Simulation summary

* Sc3Hf2ZrN6 [C2/m]: DFT-r2SCAN elastic modulus c44 185 GPa, elastic modulus c55 184 GPa, elastic modulus c66 183 GPa, elastic modulus c15 -10.2 GPa, elastic modulus c25 9.9 GPa, elastic modulus c35 0.2 GPa